HgS2O7 [P21/c] by DFT-r2SCAN -> electron mass (at 4° from the normal to the ab plane) 0.94 m_e, electron mass (at 4° from a) 1.1 m_e, electron mass (along b) 1.2 m_e
PdNa₂Se₂ [Immm] by DFT-r2SCAN -> electron mass (along b) 0.24 m_e, electron mass (along a) 0.25 m_e, electron mass (along c) 30 m_e